DFT results

We ran r²SCAN on Zr at the coincidence-site-lattice interface Ru(0001)/β-Si3N4(0001) (one solute atom per 1.58 nm², matched at 25:3 surface cells, rotated by 30°, Si3N4 strained by 2.6% and 2.6%) (remark: not checked against measurements; an idealized interface, with no sites tried inside the Si3N4; the fracture surfaces are metastable; includes a transfer of charge that parted faces wouldn't have) and found that its surface segregation energy, substitutional solute in bulk Ru to the Si3N4 fracture surface, negative if bound is -2.08 eV.